Computed values

Task: estimate the r2SCAN result for interstitial He in OsAl (space group Pm-3m) (under 1 bar of He, if no compound forms) (remark: not checked against measurements).
Answer: log10 of the solubility in He atoms per host atom (100 °C) -73.8, log10 of the solubility in He atoms per host atom (400 °C) -43.6 and log10 of the solubility in He atoms per host atom (800 °C) -29.6

Q: What does RPBE on rescaled r²SCAN geometries give for the bound vacancy–helium pair in W (space group Pm-3n) (the lowest of the inequivalent W sites, vacancies in equilibrium, under 1 bar of He, if no compound forms) (remark: not checked against measurements)?
A: The log10 of the solubility in He atoms per host atom (100 °C) is -79.5, the log10 of the solubility in He atoms per host atom (400 °C) is -46.8 and the log10 of the solubility in He atoms per host atom (800 °C) is -31.6.

Q: What does PBEsol on rescaled r²SCAN geometries give for helium at an interstitial site in tantalum nitride (Ta2N) (space group P-31m) (under 1 bar of He, if no compound forms) (remark: not checked against measurements)?
A: The log10 of the solubility in He atoms per host atom (100 °C) is -69.2, the log10 of the solubility in He atoms per host atom (400 °C) is -41.1 and the log10 of the solubility in He atoms per host atom (800 °C) is -28.1.

Q: What does r²SCAN+rVV10 on rescaled r²SCAN geometries give for the bound vacancy–helium pair in Al (space group Fm-3m) (vacancies in equilibrium, under 1 bar of He, if no compound forms) (remark: not checked against measurements)?
A: The log10 of the solubility in He atoms per host atom (100 °C) is -32.5, the log10 of the solubility in He atoms per host atom (400 °C) is -20.6 and the log10 of the solubility in He atoms per host atom (800 °C) is -15.1.